Simulation summary

crystal  symmetry  functional  remark  result
(VO)2(SeO3)3  P21/c  DFT-r2SCAN  -  m*_DOS (electrons) 12 mₑ; 300 K effective density of conduction-band states NC 1e+21 cm⁻³; gap to the next-higher conduction band 0.00 eV; hole mass 8.1 mₑ; m*_DOS,h 8.1 mₑ; effective density of states for holes at T = 300 K 5.8e+20 cm⁻³
Au2O(TeO3)2  Pba2, No. 32  r²SCAN+rVV10 shifted to the HSE06 gap  -  index of refraction for a-polarized light (589 nm) 2.47; b-axis refractive index at 589 nm 2.50; c-axis refractive index at 589 nm 2.30
NbMo2Se2S4  R3m, No. 160  r²SCAN+rVV10  -  stiffness coefficient c11 198 GPa; stiffness coefficient c12 61.5 GPa; stiffness coefficient c13 10.8 GPa; stiffness coefficient c33 49.3 GPa; stiffness coefficient c44 13.1 GPa; stiffness coefficient c14 1.1 GPa
Ni-Zn-Al compound Ni3Zn2Al2  R-3m, No. 166  DFT-r2SCAN  -  D(EF) 0.29 per eV per atom
ordered Hf0.25Ti0.75In  Pmma, No. 51  DFT-r2SCAN  -  minimum Ti–In interatomic distance 2.94 Å; shortest Ti–Ti distance 2.95 Å; minimum Hf–Ti interatomic distance 2.99 Å; shortest In–In distance 2.99 Å
Sc4NiZn2Ga  R-3m  DFT-r2SCAN  metallic, and in good metals electrons carry most of the heat  bulk/shear modulus ratio 1.85; compressional wave velocity 5.51 km s⁻¹; transverse sound velocity 3.09 km s⁻¹; vm 3.44 km s⁻¹; ΘD 392 K; minimum lattice thermal conductivity 0.96 W/m·K
La2Pd4InSi3  P-4m2  DFT-r2SCAN  -  CIELAB lightness L* 77; CIELAB a* -3; colour coordinate b* 9; CIELAB chroma C* 10
Nb-Co-Cu compound NbCo4Cu  F-43m, No. 216  DFT-r2SCAN  -  shear modulus G 60.0 GPa; tensile modulus 163 GPa; Poisson's ratio (μ) 0.36; theoretical density 8.93 g/cc; modulus of hydrostatic compression 190 GPa; universal anisotropic index 0.30
Tl3MoF6 (thallium molybdenum fluoride)  R-3m, No. 166  r²SCAN+U  -  electron band mass 0.43 mₑ
Sr-Au compound Sr2Au17  R-3m, No. 166  DFT-r2SCAN  -  Fermi-level DOS projected onto Sr 4d orbitals (per eV per Sr atom) 0.20; Fermi-level DOS projected onto Au 5d orbitals (per eV per Au atom) 0.060
FeCrO2Br2  Pmm2, No. 25  r²SCAN+U+rVV10  -  net magnetic moment μ 0.5 μ_B/atom
CaPtZnGe2 (calcium platinum zinc germanide)  I-4m2, No. 119  DFT-r2SCAN  -  product of resistivity and electron mean free path along the least favourable axis 16.2 ×10⁻¹⁶ Ω m²
YbBO3  R-3c  DFT-r2SCAN  -  largest sphere-integrated spin magnetisation 0.93 Bohr magnetons; total energy of the lowest non-AM ordering minus that of the lowest AM ordering -0.4 meV per magnetic atom
Y3BiO7 (yttrium bismuth oxide)  P-1, No. 2  DFT-r2SCAN  -  hole mass mh along the reciprocal axis b* 2.1 mₑ; hole effective mass at 6 degrees from the crystallographic a direction 4.2 mₑ; effective hole mass along a direction tilted 6° from the c axis 10 mₑ
Mg-Ag-Au compound MgAg3Au4  I4/mmm, No. 139  DFT-r2SCAN  -  bulk modulus 120 GPa
Y6SiTe3Se2  C2/m  DFT-HSE06  -  calculated E_gap 0.0 eV